Calculated properties

1. amorphous HfO2 with 6.7 OH/nm², band of the bend of OH bonded to two Hf (mixed with the antisymmetric Hf-O stretch of OH bonded to two Hf; the 5th highest in wavenumber of 5 such; one mode per cell) at the reacting site before the step O-HfCl3* + H2O → O-HfCl2(OH)* + HCl (earlier: HfCl4 binds at O-H and loses Cl as HCl), 1.2 nm² cell: GGA-PBEsol (remark: such values missed their lab check in r2SCAN+rVV10; one small patch, and a learned potential made the glass) harmonic vibrational wavenumber ν̃ 589 cm^-1
2. Ir(111) + 1/4 ML O (fcc hollows, 2×2), band of the C-C stretch of CH bonded to two C, Ir and Pt (mixed with the C-C stretch of CH bonded to two C and Pt; bend of CH bonded to two C, Ir and Pt; one mode per cell) at the reacting site after the step Pt(MeCp)Me3 → C9H15Pt* + H* (Pt(MeCp)Me3 dissociates at a C-H bond of the ring's methyl), 1.0 nm² cell: GGA-PBEsol (remark: such values missed their lab check in r2SCAN+rVV10; the product may have lower forms) harmonic vibrational wavenumber ν̃ 1288 cm^-1
3. GaN(10-10) fully covered with Ga–NH2 and N–H groups (one adsorbate per top-layer Ga or N), band of the bend of NH bonded to three Ga (2 modes per cell) at the reacting site after the step N-H* + HfCl4 → N-HfCl3* + HCl, 1.0 nm² cell: rev-vdW-DF2 (remark: the product may have lower forms) intensity-weighted band centre (harmonic) 964 cm^-1
4. amorphous InGaZnO4 with 6.9 OH per nm², band of the bend of OH bonded to two Zn (the lower in wavenumber of 2 such; one mode per cell) at the reacting site before the step O-H* + O-ZnEt* → (O)2Zn* + C2H6 (earlier: ZnEt2 binds at O-H and loses Et as C2H6), 1.2 nm² cell: GGA-PBEsol (remark: such values missed their lab check in r2SCAN+rVV10; one small patch, and a learned potential made the glass; less sure, as it couples to atoms that were held) harmonic vibrational wavenumber ν̃ 660 cm^-1
5. α-cristobalite SiO2(101) with 4.9 single silanols per nm², band of the O-H stretch of weakly hydrogen-bonded OH bonded to Si (the highest in wavenumber of 3 such; one mode per cell) at the reacting site after the step O-H* + HfI4 → O-HfI3* + HI, 1.6 nm² cell: GGA-PBEsol (remark: such values missed their lab check in r2SCAN+rVV10; the product may have lower forms) harmonic vibrational wavenumber ν̃ 3620 cm^-1
6. AlN(10-10) fully covered with Al–NH2 and N–H groups (one adsorbate per top-layer Al or N), band of the rock of CH3 bonded to N (mixed with the rock of CH3 bonded to C; the lower in wavenumber of 2 such; 4 modes per cell) at the reacting site after the step N-H* + Hf(NEtMe)4 → N-Hf(NEtMe)3* + HNEtMe, 0.9 nm² cell: r²SCAN+rVV10 (remark: noisy force constants; the product may have lower forms) intensity-weighted band centre (harmonic) 1119 cm^-1, vibrational wavenumber in the harmonic approximation with hydrogen exchanged for deuterium 881 cm^-1
7. otherwise H-covered Si(111), band of the antisymmetric B-H stretch of BH3 bonded to Si (one mode per cell) at the reacting site after the step B2H6(g) → BH3* + BH3(g) (at two neighbouring top atoms (bare Si and bare Si)), 1.2 nm² cell: rev-vdW-DF2 (remark: the product may have lower forms) harmonic vibrational wavenumber ν̃ 2448 cm^-1
8. uncovered (110) face of molybdenum, band of the skeletal bend at CH bonded to two C and Co (mixed with the antisymmetric Co-C stretch of CH bonded to two C and Co; 2 modes per cell) at the reacting site after the step CoCp(CO)2 → Co(C5H5)(CO)* + CO*, 1.1 nm² cell: rev-vdW-DF2 (remark: such values missed their lab check in r2SCAN+rVV10; the product may have lower forms) intensity-weighted band centre (harmonic) 567 cm^-1
9. uncovered (100) face of copper, band of the symmetric C-H stretch of CH3 bonded to N (2 modes per cell) at the reacting site after the step SiMe3(NMe2) → SiMe3* + NMe2*, 1.0 nm² cell: rev-vdW-DF2 (remark: such values missed their lab check in r2SCAN+rVV10; the product may have lower forms) intensity-weighted band centre (harmonic) 2824 cm^-1
10. uncovered (110) face of tantalum, band of the bend of CH bonded to two C and two Ta (mixed with the C-C stretch of CH bonded to two C and Ta; the 5th highest in wavenumber of 9 such; 2 modes per cell) at the reacting site after the step RuCp2 → Ru(C5H5)* + C5H5*, 1.2 nm² cell: rev-vdW-DF2 (remark: such values missed their lab check in r2SCAN+rVV10; the product may have lower forms) intensity-weighted band centre (harmonic) 937 cm^-1
11. c-In2O3, Al–W defect pair (Al_In–W_In), charge +3, C1 symmetry, local vibrational mode: the only one found about its light atoms, mainly a stretch of O-Al: PBEsol at r²SCAN's lattice (remark: its lab check passed, but had no case like this) ω_harm 644 cm^-1
12. molybdenite (MoS2) [P63/mmc, No. 194], N–Nb defect pair (N_S–Nb_Mo), 2H polytype, at the measured lattice, charge -1, Cs symmetry, local vibrational mode: the highest of 4: GGA-PBEsol ω_harm 587 cm^-1
13. rock-salt MgO, Sc–H defect pair (Sc_Mg–H_i), charge 0, C3v symmetry, local vibrational mode: the highest of 2: RPBE at r²SCAN's lattice ω_harm 1928 cm^-1
14. rhombohedral LaAlO3 [R-3c], Mg on Al's site next to N on O's site, charge +4, C1 symmetry, local vibrational mode: the highest of 4 found about its light atoms, mainly a stretch of O-N: HSE06 at r²SCAN's lattice (remark: its lab check passed, but had no case like this) ω_harm 1396 cm^-1
15. bare Rh(111), band of the wag of NH2 bonded to two Rh (2 modes per cell) at the reacting site after the step N2H4 → NH2* + NH2* (N2H4 dissociates at its N-N bond), 1.0 nm² cell: r²SCAN+rVV10 (remark: such values missed their lab check in r2SCAN+rVV10; the product may have lower forms) intensity-weighted band centre (harmonic) 723 cm^-1, vibrational wavenumber in the harmonic approximation with hydrogen exchanged for deuterium 566 cm^-1
16. bare (110) surface of rutile TiO2, band of the Mo-O stretch of O bonded to Mo (one mode per cell) at the reacting site after the step MoO2Cl2 → MoO2Cl* + Cl*, 1.1 nm² cell: GGA-PBEsol (remark: such values missed their lab check in r2SCAN+rVV10; the product may have lower forms) harmonic vibrational wavenumber ν̃ 1018 cm^-1
17. bare Al(111), band of the bend of CH bonded to two C and Ru (mixed with the C-C stretch of CH bonded to two C and Ru; the highest in wavenumber of 6 such; 2 modes per cell) at the reacting site after the step RuCp2 → Ru(C5H5)* + C5H5*, 1.1 nm² cell: r²SCAN+rVV10 (remark: such values missed their lab check in r2SCAN+rVV10; the product may have lower forms) intensity-weighted band centre (harmonic) 1436 cm^-1, vibrational wavenumber in the harmonic approximation with hydrogen exchanged for deuterium 1318 cm^-1
18. 2H-WS2 [P63/mmc], vacancy of W next to interstitial H, 2H polytype, at the measured lattice, charge -1, Cs symmetry, local vibrational mode: the 3rd highest of 3, a bend or wag of H across its bond to S: HSE (remark: the ground state's spin is unsure) ω_harm 694 cm^-1
19. zinc-blende GaAs, C–Te defect pair (C_As–Te_As), charge 0, Cs symmetry, local vibrational mode: the 2nd highest of 3: r²SCAN ω_harm 564 cm^-1, harmonic mode frequency ω (64-site supercell, Brillouin zone sampled at one point) 574 cm^-1, harmonic LVM frequency (defect carbon as ¹³C instead of ¹²C) 543 cm^-1
20. hydroxylated α-Al2O3(0001), with 15.3 bridging OH per nm², band of the O-H stretch of hydrogen-bonded OH bonded to two Al (the higher in wavenumber of 2 such; one mode per cell) at the reacting site after the step O-H* + O-HfCl3* → (O)2HfCl2* + HCl (earlier: HfCl4 binds at O-H and loses Cl as HCl), 1.4 nm² cell: rev-vdW-DF2 (remark: such values missed their lab check in r2SCAN+rVV10; the product may have lower forms) harmonic vibrational wavenumber ν̃ 3509 cm^-1
21. uncovered (0001) face of ruthenium, band of the symmetric Ru-C stretch of CH bonded to two C and Ru (mixed with the skeletal bend at CH bonded to two C and Ru; one mode per cell) at the reacting site before the step C5H5* → C5H4* + H* (earlier: Cp is adsorbed alone), 1.0 nm² cell: rev-vdW-DF2 (remark: such values missed their lab check in r2SCAN+rVV10) harmonic vibrational wavenumber ν̃ 307 cm^-1
22. alpha-quartz GeO2 [P3121, No. 152], Si incorporated on the Ge sublattice (Si_Ge), charge 0, C2 symmetry, local vibrational mode: the 3rd highest of 10: PBEsol at r²SCAN's lattice (remark: its lab check passed, but had no case like this; may lie within the host's longitudinal optical band) ω_harm 989 cm^-1
23. A-type La2O3, Si–vacancy defect pair (Si_La–Vac_La), charge -2, C1 but nearly Cs symmetry, local vibrational mode: the highest of 5, mainly a stretch of O-Si: r²SCAN (remark: its lab check passed, but had no case like this) ω_harm 874 cm^-1, ω_harm (defect ²⁸Si → ³⁰Si) 861 cm^-1, harmonic wavenumber after ¹⁶O → ¹⁸O isotopic substitution of one oxygen atom 1.64 Å from the defect's silicon 861 cm^-1
24. Si0.5Ge0.5(100)-(2×1) with the single dangling bond of every dimer atom passivated by H, loss peak (mostly the Si-H stretch of SiH bonded to three Ge) in the infrared difference spectrum (after less before, reacting groups only, field normal to the surface, 20 cm-1 line width) of the step Si-H* + Hf(NEtMe)4 → Si-Hf(NEtMe)3* + HNEtMe, 1.2 nm² cell: r²SCAN+rVV10 (remark: one random arrangement of the alloy; the product may have lower forms) harmonic vibrational wavenumber ν̃ 2160 cm^-1
25. tetragonal SrTiO3 [I4/mcm], vacancy of Sr next to interstitial H, charge -1, Cs symmetry, local vibrational mode: the 2nd highest of 2, a bend or wag of H across its bond to O: RPBE at r²SCAN's lattice (remark: the perfect host has unstable modes in r2SCAN) ω_harm 863 cm^-1
26. cubic Y2O3, F–Si defect pair (F_O–Si_Y), charge 0, C1 symmetry, local vibrational mode: the highest of 3: RPBE at r²SCAN's lattice (remark: its lab check passed, but had no case like this) ω_harm 737 cm^-1
27. uncovered (111) face of nickel, band of the antisymmetric Mo-O stretch of O bonded to Mo and Ni (one mode per cell) at the reacting site after the step MoO2Cl2 → MoO2Cl* + Cl*, 0.8 nm² cell: rev-vdW-DF2 (remark: such values missed their lab check in r2SCAN+rVV10; the product may have lower forms) harmonic vibrational wavenumber ν̃ 786 cm^-1
28. Ge(100)-(2×1) surface made up of H–Ge–Ge–OH dimers with all OH groups on one side of the row, band of the antisymmetric Hf-N stretch of N bonded to two C and Hf (mixed with the rock of CH3 bonded to N; symmetric N-C stretch of CH3 bonded to N; one mode per cell) at the reacting site after the step O-H* + Hf(NMe2)4 → O-Hf(NMe2)3* + HNMe2, 1.3 nm² cell: r²SCAN+rVV10 (remark: the product may have lower forms) harmonic vibrational wavenumber ν̃ 544 cm^-1, vibrational wavenumber in the harmonic approximation with hydrogen exchanged for deuterium 483 cm^-1
29. zinc-blende GaP [F-43m], P on Ga's site, charge 0, C3v symmetry, local vibrational mode: the 3rd highest of 3, mostly of atoms other than the defect's P, in a phonon gap: HSE06 at r²SCAN's lattice (remark: its lab check passed, but had no case like this) harmonic mode frequency ω (64-site supercell, Brillouin zone sampled at one point) 310 cm^-1
30. uncovered (0001) face of cobalt, band of the Co-S stretch of S bonded to C and three Co (mixed with the motion of the slab's own bonds; the lower in wavenumber of 2 such; one mode per cell) at the reacting site after the step EtSH → SEt* + H* (EtSH dissociates at a bond to H), 0.8 nm² cell: GGA-PBEsol (remark: such values missed their lab check in r2SCAN+rVV10; the product may have lower forms) harmonic vibrational wavenumber ν̃ 343 cm^-1
31. β-Si3N4(0001) with 6.0 NH2/nm² and 6.0 NH/nm², band of the antisymmetric N-H stretch of weakly hydrogen-bonded NH2 bonded to Si (2 modes per cell) at the reacting site after the step N-MoF5* + NH3 → N-MoF4(NH2)* + HF (earlier: MoF6 binds at N-H and loses F as HF; one surface proton had also moved), 1.5 nm² cell: rev-vdW-DF2 (remark: such values missed their lab check in r2SCAN+rVV10; the product may have lower forms) intensity-weighted band centre (harmonic) 3498 cm^-1
32. wurtzite ZnO [P63mc, No. 186], F–Na defect pair (F_O–Na_Zn), charge 0, Cs symmetry, local vibrational mode: the 2nd highest of 2, in a phonon gap: HSE06 at r²SCAN's lattice (remark: its lab check passed, but had no case like this) ω_harm 290 cm^-1